Calculated properties

formula  case  functional  remark  mean travel of the anions relative to the cations [Å]  effective charge of an anion over its travel [e]
polar orthorhombic (Pca21) Hf0.5Zr0.5O2 with W on 12.5% of the cation sites and compensating vacancies on 6.25% of the cation sites  stress-free, one quasi-random Zr14Hf12W4O64 cell, uniform polarization reversal with the polar and spacer layers swapping roles  r2SCAN+rVV10  the polar phase is strongly distorted  0.461  -1.95
polar o-phase of HfO2 (Pca2₁)  (101) film, biaxial strain ε = +2%, uniform switching, tetragonal pathway  r2SCAN+rVV10  -  0.535  -1.92
polar Pca2₁ phase of HfO2 with 12.5 cat.% Ta and N on 6.25% of anion sites  mechanically free, single SQS configuration Hf28Ta4O60N4, uniform polarization flip, spacer layers turn polar and polar layers turn into spacers  r2SCAN+rVV10  -  0.575  -2.02
Gd,Ti-codoped polar orthorhombic (Pca2_1) ZrO2 with Gd on 6.25% and Ti on 3.12% of the cation sites and compensating vacancies on 1.56% of the O sites  unstressed, one Zr29Gd2TiO63 SQS, uniform polarization inversion, polar → tetragonal → reversed polar  r2SCAN+rVV10  -  0.520  -1.97
polar orthorhombic (Pca21) Hf0.5Zr0.5O2 with Be on 3.12% of the cation sites and compensating vacancies on 1.56% of the O sites  stress-free, one quasi-random Zr16Hf15BeO63 cell, uniform polarization reversal with oxygen crossing the cation planes, through Pbcm  r2SCAN+rVV10  -  0.779  -1.95
polar o-phase of Hf0.5Zr0.5O2 (Pca2₁)  (111) thin film, in-plane biaxial strain -1%, one Hf16Zr16O64 quasirandom supercell, homogeneous ferroelectric switching with the path passing through the tetragonal polymorph  r2SCAN+rVV10  -  0.590  -1.96
wurtzite GaN alloyed with Er at 41.7% of the cation sites  σ = 0, Ga28Er20N48 SQS (one configuration), homogeneous P reversal, wurtzite → h-BN-like → inverted wurtzite  r2SCAN+rVV10  -  1.146  -3.04
polar orthorhombic (Pca21) ZrO2 with Sc on 6.25% of the cation sites and compensating vacancies on 1.56% of the O sites  (001) film at +2% biaxial strain, one quasi-random Zr30Sc2O63 cell, uniform polarization reversal with oxygen crossing the cation planes, through Pbcm  r2SCAN+rVV10  -  0.741  -2.07
polar orthorhombic (Pca21) ZrO2 with Y on 6.25% of the cation sites and Ta on 6.25% of the cation sites  stress-free, single Zr28Y2Ta2O64 special quasirandom structure, collective polarization reversal through the Pbcm intermediate with oxygen crossing the cation planes  r2SCAN+rVV10  -  0.702  -2.02
Ti-doped polar orthorhombic HfO2 (Pca2₁) with Ti on 6.25% of cation sites  (111) thin film, in-plane biaxial strain +3%, one Hf30Ti2O64 quasirandom supercell, homogeneous ferroelectric switching with the path passing through the tetragonal polymorph  r2SCAN+rVV10  -  0.457  -1.92
polar orthorhombic (Pca21) Hf0.5Zr0.5O2 with Sc on 12.5% of the cation sites and compensating vacancies on 3.12% of the O sites  stress-free, one quasi-random Hf14Zr14Sc4O62 cell, uniform polarization reversal with the polar and spacer layers swapping roles  r2SCAN+rVV10  -  0.446  -1.96
Zr-doped polar orthorhombic HfO2 (Pca2₁) with Zr on 75% of cation sites  mechanically free, single SQS configuration Zr24Hf8O64, uniform polarization flip, spacer layers turn polar and polar layers turn into spacers  r2SCAN+rVV10  -  0.575  -1.96
ZrO2 in the polar orthorhombic Pca2_1 structure with Sc replacing 6.25% of the cations and O vacancies on 1.56% (compensating) and 1.56% (uncompensated) of the O sites  unstressed, one Zr30Sc2O62 SQS, uniform polarization inversion, polar → tetragonal → reversed polar  r2SCAN+rVV10  -  0.551  -1.97
Te-doped polar orthorhombic Hf0.5Zr0.5O2 (Pca2₁) with Te on 3.12% of cation sites  stress-free, single Zr16Hf15TeO64 special quasirandom structure, collective polarization reversal through the Pbcm intermediate with oxygen crossing the cation planes  r2SCAN+rVV10  -  0.700  -2.06
O-deficient orthorhombic Pca2_1 Hf0.5Zr0.5O2 with uncompensated vacancies on 3.12% of the O sites  mechanically free, single SQS configuration Hf16Zr16O62, uniform polarization flip, spacer layers turn polar and polar layers turn into spacers  r2SCAN+rVV10  -  0.584  -2.02
(Zn, V)-codoped w-AlN with Zn on 33.3% and V on 16.7% of cation sites  σ = 0, Al24Zn16V8N48 SQS (one configuration), homogeneous P reversal, wurtzite → h-BN-like → inverted wurtzite  r2SCAN+rVV10  -  1.205  -3.04
(Mg, Ti)-codoped w-Al0.67Sc0.33N with Mg on 2.08% and Ti on 2.08% of cation sites  σ = 0, Al30Sc16TiMgN48 SQS (one configuration), homogeneous P reversal, wurtzite → h-BN-like → inverted wurtzite  r2SCAN+rVV10  -  1.031  -3.03
Ti-doped polar orthorhombic Hf0.5Zr0.5O2 (Pca2₁) with Ti on 6.25% of cation sites  (111) thin film, in-plane biaxial strain -3%, one Hf15Zr15Ti2O64 quasirandom supercell, homogeneous ferroelectric switching with the path passing through the tetragonal polymorph  r2SCAN+rVV10  -  0.607  -1.98
wurtzite ZnO alloyed with Cd at 4.17% of the cation sites  σ = 0, Zn46Cd2O48 SQS (one configuration), homogeneous P reversal, wurtzite → h-BN-like → inverted wurtzite  r2SCAN+rVV10  -  1.254  -2.00
(Ca, Si)-codoped w-AlN with Ca on 8.33% and Si on 8.33% of cation sites  (0001) film, +3% biaxial strain, Al40Ca4Si4N48 SQS cell, homogeneous polarization switching via the h-BN-like structure  r2SCAN+rVV10  -  1.078  -3.07
polar Pca2₁ phase of HfO2 with 3.12 cat.% Ba and compensating vacancies on 1.56% of O sites  biaxially strained (-1%) (001) film, single Hf31BaO63 SQS, coherent polarization reversal, O-crossing path through Pbcm (cation planes traversed)  r2SCAN+rVV10  -  0.660  -2.02
Si-doped polar orthorhombic HfO2 (Pca2₁) with Si on 6.25% of cation sites  film orientation (001), biaxial strain -1%, one Hf30Si2O64 SQS, switching path: uniform, polar ↔ spacer layer swap  r2SCAN+rVV10  -  0.471  -1.95
polar Pca2₁ phase of HfO2 with 12.5 cat.% Y and compensating vacancies on 3.12% of O sites  mechanically free, single SQS configuration Hf28Y4O62, uniform polarization flip, spacer layers turn polar and polar layers turn into spacers  r2SCAN+rVV10  -  0.479  -1.96
polar orthorhombic (Pca21) ZrO2 with Gd on 6.25% of the cation sites and compensating vacancies on 1.56% of the O sites  (111) film at -1% biaxial strain, one quasi-random Zr30Gd2O63 cell, uniform polarization reversal through the tetragonal structure  r2SCAN+rVV10  -  0.532  -2.00
wurtzite Al0.75Sc0.25N alloyed with La at 8.33% of the cation sites  (0001) film, 0% biaxial strain, Al32Sc12La4N48 SQS cell, homogeneous polarization switching via the h-BN-like structure  r2SCAN+rVV10  -  1.106  -2.98
(Mg, Nb)-codoped w-GaN with Mg on 25% and Nb on 12.5% of cation sites  σ = 0, Ga30Mg12Nb6N48 SQS (one configuration), homogeneous P reversal, wurtzite → h-BN-like → inverted wurtzite  r2SCAN+rVV10  -  1.241  -3.02
(Zn, Mo)-codoped w-AlN with Zn on 6.25% and Mo on 2.08% of cation sites  σ = 0, Al44Zn3MoN48 SQS (one configuration), homogeneous P reversal, wurtzite → h-BN-like → inverted wurtzite  r2SCAN+rVV10  -  1.176  -2.98
polar Pca2₁ phase of HfO2 with 12.5 cat.% Gd and compensating vacancies on 3.12% of O sites  mechanically free, single SQS configuration Hf28Gd4O62, uniform polarization flip, spacer layers turn polar and polar layers turn into spacers  r2SCAN+rVV10  -  0.480  -1.96
wurtzite AlN alloyed with Lu at 16.7% of the cation sites  (0001) film, +1% biaxial strain, Al40Lu8N48 SQS cell, homogeneous polarization switching via the h-BN-like structure  r2SCAN+rVV10  -  1.096  -3.02
Hf-doped wurtzite AlN with Hf on 12.5% of cation sites and charge-compensating vacancies on 4.17% of cation sites  σ = 0, Al40Hf6N48 SQS (one configuration), homogeneous P reversal, wurtzite → h-BN-like → inverted wurtzite  r2SCAN+rVV10  -  1.076  -2.97
Ge-doped polar orthorhombic Hf0.5Zr0.5O2 (Pca2₁) with Ge on 6.25% of cation sites  (001) thin film, in-plane biaxial strain 0%, one Hf15Zr15Ge2O64 quasirandom supercell, homogeneous ferroelectric switching with the path passing through the tetragonal polymorph  r2SCAN+rVV10  the tetragonal structure is distorted  0.484  -1.93
Pca2_1 ZrO2:Ge with 6.25% Ge on the cation sublattice and 3.12% uncompensated O vacancies on the O sublattice  stress-free, single Zr30Ge2O62 special quasirandom structure, collective polarization reversal through the Pbcm intermediate with oxygen crossing the cation planes  r2SCAN+rVV10  -  0.764  -2.06